Calculated properties

Li2PdBr6 (P-31m) by vdW-DF2 (remark: without LO-TO splitting) → highest phonon wavenumber at q = 0 (without LO–TO splitting) 256 1/cm